Simulation summary

amorphous In-Ga-Zn-O (In:Ga:Zn = 1:4:1), O atom (neighbours Ga at 1.80 Å (which has 4 O), Ga at 1.83 Å (4 O), In at 2.32 Å (4 O); 2.3 Å from the defect) at an O vacancy (charge +1; the missing O was bonded to 1 In and 2 Ga; nearest metals In at 1.2 Å, Ga at 2.6 Å, Ga at 3.1 Å, Ga at 3.3 Å and Zn at 3.4 Å) by LAK on r2SCAN geometries (remark: not checked against measurements; a learned potential made the glass; this form is never the stable one in HSE06) => contact hyperfine parameter for O-17 -70.0 MHz, oxygen-17 principal hyperfine parameter A of smallest magnitude -59.9 MHz, oxygen-17 principal hyperfine parameter A of intermediate magnitude -60.4 MHz, principal ¹⁷O HFCC (largest in magnitude) -89.8 MHz
InGaZnO4 (amorphous, quench rate = 3 K/ps), O atom (neighbours Zn at 2.04 Å (which has 4 O), In at 2.15 Å (5 O), In at 2.18 Å (5 O), In at 2.18 Å (3 O); 2.98 Å from the defect) at an O vacancy holding one H (charge 0; as H on metal; the missing O was bonded to 3 In; nearest metals In at 2.1 Å, In at 2.1 Å, In at 2.2 Å, Zn at 2.9 Å and Ga at 3.5 Å) by LAK on r2SCAN geometries (remark: not checked against measurements; a learned potential made the glass; it may ionize in a larger cell; this form is never the stable one in HSE06) => contact hyperfine parameter for O-17 -73.4 MHz, oxygen-17 principal hyperfine parameter A of smallest magnitude -65.5 MHz, oxygen-17 principal hyperfine parameter A of intermediate magnitude -65.8 MHz, principal ¹⁷O HFCC (largest in magnitude) -88.9 MHz
amorphous In-Ga-Zn-O (In:Ga:Zn = 1:1:4), O atom (neighbours Ga at 1.89 Å (which has 4 O), Zn at 1.99 Å (4 O), Zn at 2.02 Å (4 O), In at 2.34 Å (5 O); 2.91 Å from the defect) at an O vacancy (charge +1; the missing O was bonded to 1 In, 1 Ga and 1 Zn; nearest metals In at 1.9 Å, Zn at 2.2 Å, Ga at 2.8 Å, Zn at 3.1 Å and Zn at 3.3 Å) by HSE06 on r2SCAN geometries (remark: not checked against measurements; a learned potential made the glass; it may ionize in a larger cell; this form is never the stable one in HSE06) => contact hyperfine parameter for O-17 -120 MHz, oxygen-17 principal hyperfine parameter A of smallest magnitude -112 MHz, oxygen-17 principal hyperfine parameter A of intermediate magnitude -113 MHz, principal ¹⁷O HFCC (largest in magnitude) -135 MHz
amorphous In-Ga-Zn-O (In:Ga:Zn = 2:1:3), O atom (neighbours Ga at 1.93 Å (which has 5 O), Zn at 1.97 Å (4 O), Zn at 2.05 Å (4 O); 2.64 Å from the defect) at interstitial H (charge 0; as H on metal; nearest metals Zn at 1.7 Å, Zn at 1.7 Å, Zn at 2.6 Å, Zn at 2.8 Å and Zn at 3.1 Å) by r²SCAN (remark: a learned potential made the glass; this form is never the stable one in HSE06) => contact hyperfine parameter for O-17 -23.9 MHz, oxygen-17 principal hyperfine parameter A of smallest magnitude -3.5 MHz, oxygen-17 principal hyperfine parameter A of intermediate magnitude -3.8 MHz, principal ¹⁷O HFCC (largest in magnitude) -64.3 MHz
amorphous In-Ga-Zn oxide (In:Ga:Zn = 1:3:6), O atom (neighbours Zn at 1.89 Å (which has 2 O), Zn at 1.97 Å (4 O), Zn at 1.99 Å (4 O), Zn at 2.03 Å (4 O); 3.07 Å from the defect) at an O vacancy holding one H (charge 0; as H on metal; the missing O was bonded to 1 Ga and 3 Zn; nearest metals Zn at 1.8 Å, Ga at 1.9 Å, Zn at 2.2 Å, Zn at 2.7 Å and Zn at 3.5 Å) by LAK on r2SCAN geometries (remark: not checked against measurements; a learned potential made the glass; it may ionize in a larger cell; this form is never the stable one in HSE06) => contact hyperfine parameter for O-17 -50.4 MHz, oxygen-17 principal hyperfine parameter A of smallest magnitude -40.6 MHz, oxygen-17 principal hyperfine parameter A of intermediate magnitude -40.7 MHz, principal ¹⁷O HFCC (largest in magnitude) -69.9 MHz
amorphous In-Ga-Zn oxide (In:Ga:Zn = 1:3:2), O atom (neighbours Ga at 1.86 Å (which has 4 O), In at 2.13 Å (4 O), In at 2.24 Å (6 O); 2.14 Å from the defect) at an O vacancy holding one H (charge 0; as H on metal; the missing O was bonded to 1 In, 1 Ga and 2 Zn; nearest metals Ga at 1.6 Å, Zn at 1.9 Å, In at 2.6 Å, Zn at 2.6 Å and Zn at 3.6 Å) by HSE06 on r2SCAN geometries (remark: not checked against measurements; a learned potential made the glass; it may ionize in a larger cell; this form is never the stable one in HSE06) => contact hyperfine parameter for O-17 -70.0 MHz, oxygen-17 principal hyperfine parameter A of smallest magnitude -52.0 MHz, oxygen-17 principal hyperfine parameter A of intermediate magnitude -52.0 MHz, principal ¹⁷O HFCC (largest in magnitude) -107 MHz
amorphous In-Zn oxide (In:Zn = 1:3), O atom (neighbours Zn at 1.90 Å (which has 4 O), Zn at 1.92 Å (3 O), Zn at 2.13 Å (5 O), Zn at 2.16 Å (5 O); 3.42 Å from the defect) at an O vacancy (charge +1; the missing O was bonded to 1 In and 3 Zn; nearest metals Zn at 1.8 Å, Zn at 2.0 Å, Zn at 2.4 Å, In at 2.6 Å and Zn at 3.1 Å) by HSE06 on r2SCAN geometries (remark: not checked against measurements; a learned potential made the glass; it may ionize in a larger cell; this form is never the stable one in HSE06) => contact hyperfine parameter for O-17 -20.6 MHz, oxygen-17 principal hyperfine parameter A of smallest magnitude -14.1 MHz, oxygen-17 principal hyperfine parameter A of intermediate magnitude -14.4 MHz, principal ¹⁷O HFCC (largest in magnitude) -33.4 MHz
amorphous In-Zn mixed oxide with a molar In-to-Zn ratio of 1:5, O atom (neighbours Zn at 1.96 Å (which has 4 O), Zn at 1.98 Å (4 O), Zn at 1.99 Å (4 O), In at 2.21 Å (4 O); 3.1 Å from the defect) at an O vacancy (charge +1; the missing O was bonded to 1 In and 3 Zn; nearest metals Zn at 2.0 Å, In at 2.0 Å, Zn at 2.3 Å, Zn at 2.4 Å and Zn at 3.6 Å) by LAK on r2SCAN geometries (remark: not checked against measurements; a learned potential made the glass; this form is never the stable one in HSE06) => contact hyperfine parameter for O-17 -31.8 MHz, oxygen-17 principal hyperfine parameter A of smallest magnitude -23.4 MHz, oxygen-17 principal hyperfine parameter A of intermediate magnitude -23.5 MHz, principal ¹⁷O HFCC (largest in magnitude) -48.7 MHz
amorphous In-Ga-Zn oxide (In:Ga:Zn = 3:1:2), O atom (neighbours Zn at 1.95 Å (which has 4 O), Zn at 2.00 Å (4 O), In at 2.14 Å (3 O), In at 2.25 Å (6 O); 3.32 Å from the defect) at an O vacancy (charge +1; the missing O was bonded to 1 In, 1 Ga and 2 Zn; nearest metals In at 1.8 Å, Zn at 2.2 Å, Zn at 2.6 Å, Ga at 3.0 Å and Ga at 3.6 Å) by r²SCAN (remark: not checked against measurements; a learned potential made the glass; this form is never the stable one in HSE06) => contact hyperfine parameter for O-17 -43.3 MHz, oxygen-17 principal hyperfine parameter A of smallest magnitude -33.1 MHz, oxygen-17 principal hyperfine parameter A of intermediate magnitude -33.3 MHz, principal ¹⁷O HFCC (largest in magnitude) -63.5 MHz
amorphous Ga-Zn mixed oxide with a molar Ga-to-Zn ratio of 5:1, O atom (neighbours Ga at 1.86 Å (which has 4 O), Ga at 1.98 Å (5 O), Ga at 2.04 Å (5 O), Ga at 2.28 Å (4 O); 4.73 Å from the defect) at an O vacancy (charge +1; the missing O was bonded to 2 Ga and 1 Zn; nearest metals Ga at 1.7 Å, Ga at 2.5 Å, Zn at 2.8 Å, Ga at 3.4 Å and Ga at 3.6 Å) by r²SCAN (remark: not checked against measurements; a learned potential made the glass; it may ionize in a larger cell; this form is never the stable one in HSE06) => contact hyperfine parameter for O-17 -87.0 MHz, oxygen-17 principal hyperfine parameter A of smallest magnitude -78.0 MHz, oxygen-17 principal hyperfine parameter A of intermediate magnitude -78.0 MHz, principal ¹⁷O HFCC (largest in magnitude) -104 MHz
amorphous In-Ga-Zn oxide (In:Ga:Zn = 1:1:2), O atom (neighbours Ga at 1.84 Å (which has 4 O), Ga at 1.88 Å (3 O), Zn at 1.99 Å (4 O); 2.9 Å from the defect) at an O vacancy (charge +1; the missing O was bonded to 2 Ga and 1 Zn; nearest metals Ga at 1.7 Å, Ga at 2.2 Å, Ga at 3.1 Å, Zn at 3.3 Å and Zn at 3.4 Å) by HSE06 on r2SCAN geometries (remark: not checked against measurements; a learned potential made the glass; this form is never the stable one in HSE06) => contact hyperfine parameter for O-17 -108 MHz, oxygen-17 principal hyperfine parameter A of smallest magnitude -96.0 MHz, oxygen-17 principal hyperfine parameter A of intermediate magnitude -97.0 MHz, principal ¹⁷O HFCC (largest in magnitude) -131 MHz
amorphous In-Ga-Zn-O (In:Ga:Zn = 2:1:2), O atom (neighbours Ga at 1.84 Å (which has 3 O), In at 2.12 Å (4 O), In at 2.23 Å (6 O); 3.05 Å from the defect) at an O vacancy (charge +1; the missing O was bonded to 2 In, 1 Ga and 1 Zn; nearest metals Ga at 1.8 Å, Zn at 1.9 Å, In at 2.7 Å, In at 2.7 Å and Zn at 3.3 Å) by LAK on r2SCAN geometries (remark: not checked against measurements; a learned potential made the glass; this form is never the stable one in HSE06) => contact hyperfine parameter for O-17 -41.7 MHz, oxygen-17 principal hyperfine parameter A of smallest magnitude -30.1 MHz, oxygen-17 principal hyperfine parameter A of intermediate magnitude -30.8 MHz, principal ¹⁷O HFCC (largest in magnitude) -64.4 MHz
amorphous In-Ga mixed oxide with a molar In-to-Ga ratio of 1:1, O atom (neighbours Ga at 1.83 Å (which has 3 O), In at 2.24 Å (6 O), In at 2.36 Å (7 O), In at 2.59 Å (6 O); 2.9 Å from the defect) at an O vacancy (charge +1; the missing O was bonded to 1 In and 2 Ga; nearest metals Ga at 1.7 Å, Ga at 1.7 Å, In at 2.6 Å, In at 3.6 Å and In at 3.9 Å) by HSE06 on r2SCAN geometries (remark: not checked against measurements; a learned potential made the glass; this form is never the stable one in HSE06) => contact hyperfine parameter for O-17 -41.4 MHz, oxygen-17 principal hyperfine parameter A of smallest magnitude -20.7 MHz, oxygen-17 principal hyperfine parameter A of intermediate magnitude -21.0 MHz, principal ¹⁷O HFCC (largest in magnitude) -82.7 MHz
amorphous In-Ga-Zn oxide (In:Ga:Zn = 1:2:1), O atom (neighbours Zn at 1.92 Å (which has 4 O), In at 2.05 Å (5 O), In at 2.09 Å (5 O); 3.07 Å from the defect) at an O vacancy (charge +1; the missing O was bonded to 2 In, 1 Ga and 1 Zn; nearest metals Zn at 2.1 Å, In at 2.2 Å, In at 2.3 Å, Ga at 2.5 Å and In at 3.3 Å) by HSE06 on r2SCAN geometries (remark: not checked against measurements; a learned potential made the glass; this form is never the stable one in HSE06) => contact hyperfine parameter for O-17 -41.8 MHz, oxygen-17 principal hyperfine parameter A of smallest magnitude -34.3 MHz, oxygen-17 principal hyperfine parameter A of intermediate magnitude -34.8 MHz, principal ¹⁷O HFCC (largest in magnitude) -56.3 MHz
amorphous In-Zn mixed oxide with a molar In-to-Zn ratio of 5:1, O atom (neighbours In at 2.03 Å (which has 5 O), In at 2.08 Å (6 O), In at 2.13 Å (6 O); H at 2.20 Å; 2.2 Å from the defect) at interstitial H (charge 0; as H on metal; nearest metals In at 2.0 Å, In at 2.1 Å, Zn at 3.1 Å, In at 3.2 Å and In at 3.5 Å) by r²SCAN (remark: a learned potential made the glass; the structure isn't a minimum in HSE06; this form is never the stable one in HSE06) => contact hyperfine parameter for O-17 -46.0 MHz, oxygen-17 principal hyperfine parameter A of smallest magnitude -12.0 MHz, oxygen-17 principal hyperfine parameter A of intermediate magnitude -14.0 MHz, principal ¹⁷O HFCC (largest in magnitude) -111 MHz
amorphous Ga-Zn mixed oxide with a molar Ga-to-Zn ratio of 1:5, O atom (neighbours Ga at 1.87 Å (which has 4 O), Zn at 1.95 Å (4 O), Zn at 1.97 Å (3 O); 2.95 Å from the defect) at an O vacancy (charge +1; the missing O was bonded to 1 Ga and 2 Zn; nearest metals Zn at 1.5 Å, Zn at 1.8 Å, Ga at 2.9 Å, Zn at 3.0 Å and Zn at 3.5 Å) by LAK on r2SCAN geometries (remark: not checked against measurements; a learned potential made the glass; it may ionize in a larger cell; this form is never the stable one in HSE06) => contact hyperfine parameter for O-17 -155 MHz, oxygen-17 principal hyperfine parameter A of smallest magnitude -146 MHz, oxygen-17 principal hyperfine parameter A of intermediate magnitude -146 MHz, principal ¹⁷O HFCC (largest in magnitude) -173 MHz
amorphous Ga-Zn mixed oxide with a molar Ga-to-Zn ratio of 1:2, O atom (neighbours Ga at 1.86 Å (which has 3 O), Zn at 2.01 Å (4 O), Zn at 2.02 Å (4 O), Zn at 2.05 Å (4 O); 3.18 Å from the defect) at an O vacancy (charge +1; the missing O was bonded to 3 Ga; nearest metals Ga at 1.6 Å, Ga at 1.9 Å, Ga at 2.4 Å, Zn at 3.5 Å and Zn at 3.7 Å) by LAK on r2SCAN geometries (remark: not checked against measurements; a learned potential made the glass; this form is never the stable one in HSE06) => contact hyperfine parameter for O-17 -49.4 MHz, oxygen-17 principal hyperfine parameter A of smallest magnitude -33.5 MHz, oxygen-17 principal hyperfine parameter A of intermediate magnitude -34.2 MHz, principal ¹⁷O HFCC (largest in magnitude) -80.6 MHz
amorphous Ga-Zn mixed oxide with a molar Ga-to-Zn ratio of 1:1, O atom (neighbours Zn at 1.91 Å (which has 2 O), Zn at 2.00 Å (4 O), Zn at 2.03 Å (5 O), Zn at 2.05 Å (4 O); 3.24 Å from the defect) at an O vacancy holding one H (charge 0; as H on metal; the missing O was bonded to 2 Ga and 2 Zn; nearest metals Zn at 1.9 Å, Ga at 2.1 Å, Ga at 2.1 Å, Zn at 2.3 Å and Zn at 3.2 Å) by LAK on r2SCAN geometries (remark: not checked against measurements; a learned potential made the glass; this form is never the stable one in HSE06) => contact hyperfine parameter for O-17 -39.6 MHz, oxygen-17 principal hyperfine parameter A of smallest magnitude -27.7 MHz, oxygen-17 principal hyperfine parameter A of intermediate magnitude -28.0 MHz, principal ¹⁷O HFCC (largest in magnitude) -63.0 MHz
amorphous In-Ga mixed oxide with a molar In-to-Ga ratio of 1:2, O atom (neighbours Ga at 1.85 Å (which has 3 O), Ga at 1.87 Å (4 O), Ga at 2.06 Å (6 O); 2.7 Å from the defect) at an O vacancy (charge +1; the missing O was bonded to 1 In and 2 Ga; nearest metals Ga at 1.5 Å, Ga at 1.9 Å, In at 2.4 Å, Ga at 3.5 Å and Ga at 3.5 Å) by r²SCAN (remark: not checked against measurements; a learned potential made the glass; this form is never the stable one in HSE06) => contact hyperfine parameter for O-17 -27.9 MHz, oxygen-17 principal hyperfine parameter A of smallest magnitude -14.3 MHz, oxygen-17 principal hyperfine parameter A of intermediate magnitude -14.7 MHz, principal ¹⁷O HFCC (largest in magnitude) -54.5 MHz
amorphous Ga2O3 (a-Ga2O3), O atom (neighbours Ga at 1.88 Å (which has 5 O), Ga at 1.91 Å (6 O), Ga at 1.94 Å (4 O); 2.69 Å from the defect) at an O vacancy (charge +1; the missing O was bonded to 3 Ga; nearest metals Ga at 1.7 Å, Ga at 1.7 Å, Ga at 2.5 Å, Ga at 3.1 Å and Ga at 3.1 Å) by HSE06 on r2SCAN geometries (remark: not checked against measurements; a learned potential made the glass; this form is never the stable one in HSE06) => contact hyperfine parameter for O-17 -110 MHz, oxygen-17 principal hyperfine parameter A of smallest magnitude -91.0 MHz, oxygen-17 principal hyperfine parameter A of intermediate magnitude -92.0 MHz, principal ¹⁷O HFCC (largest in magnitude) -148 MHz
amorphous Ga-Zn mixed oxide with a molar Ga-to-Zn ratio of 2:1, O atom (neighbours Ga at 1.82 Å (which has 4 O), Ga at 1.90 Å (3 O), Ga at 1.90 Å (4 O); 2.93 Å from the defect) at an O vacancy holding one H (charge 0; as H on metal; the missing O was bonded to 3 Ga; nearest metals Ga at 1.6 Å, Ga at 1.9 Å, Ga at 2.1 Å, Ga at 3.6 Å and Ga at 3.6 Å) by LAK on r2SCAN geometries (remark: not checked against measurements; a learned potential made the glass; this form is never the stable one in HSE06) => contact hyperfine parameter for O-17 -92.0 MHz, oxygen-17 principal hyperfine parameter A of smallest magnitude -77.0 MHz, oxygen-17 principal hyperfine parameter A of intermediate magnitude -78.0 MHz, principal ¹⁷O HFCC (largest in magnitude) -122 MHz
amorphous In-Ga mixed oxide with a molar In-to-Ga ratio of 1:5, O atom (neighbours Ga at 1.82 Å (which has 4 O), Ga at 2.04 Å (4 O), Ga at 2.05 Å (4 O); 1.6 Å from the defect) at an O vacancy (charge +1; the missing O was bonded to 3 Ga; nearest metals Ga at 1.5 Å, Ga at 1.9 Å, Ga at 2.1 Å, Ga at 3.2 Å and Ga at 3.5 Å) by r²SCAN (remark: not checked against measurements; a learned potential made the glass; this form is never the stable one in HSE06) => contact hyperfine parameter for O-17 -139 MHz, oxygen-17 principal hyperfine parameter A of smallest magnitude -123 MHz, oxygen-17 principal hyperfine parameter A of intermediate magnitude -124 MHz, principal ¹⁷O HFCC (largest in magnitude) -170 MHz
amorphous In-Zn mixed oxide with a molar In-to-Zn ratio of 1:1, O atom (neighbours Zn at 1.92 Å (which has 4 O), Zn at 1.95 Å (4 O), Zn at 1.97 Å (3 O), In at 2.28 Å (6 O); 3.37 Å from the defect) at an O vacancy (charge +1; the missing O was bonded to 1 In and 2 Zn; nearest metals Zn at 1.7 Å, Zn at 2.0 Å, In at 2.4 Å, In at 3.4 Å and Zn at 3.6 Å) by r²SCAN (remark: not checked against measurements; a learned potential made the glass; the structure isn't a minimum in HSE06; it may ionize in a larger cell; this form is never the stable one in HSE06) => contact hyperfine parameter for O-17 -39.3 MHz, oxygen-17 principal hyperfine parameter A of smallest magnitude -30.0 MHz, oxygen-17 principal hyperfine parameter A of intermediate magnitude -30.3 MHz, principal ¹⁷O HFCC (largest in magnitude) -57.8 MHz
amorphous In-Ga-Zn-O (In:Ga:Zn = 2:3:1), O atom (neighbours Zn at 1.97 Å (which has 4 O), In at 2.13 Å (5 O), In at 2.25 Å (6 O), In at 2.49 Å (4 O); 2.1 Å from the defect) at an O vacancy (charge +1; the missing O was bonded to 2 In and 1 Ga; nearest metals In at 1.7 Å, Ga at 1.8 Å, In at 2.5 Å, Ga at 2.9 Å and Zn at 3.0 Å) by r²SCAN (remark: not checked against measurements; a learned potential made the glass; this form is never the stable one in HSE06) => contact hyperfine parameter for O-17 -82.0 MHz, oxygen-17 principal hyperfine parameter A of smallest magnitude -68.0 MHz, oxygen-17 principal hyperfine parameter A of intermediate magnitude -69.0 MHz, principal ¹⁷O HFCC (largest in magnitude) -108 MHz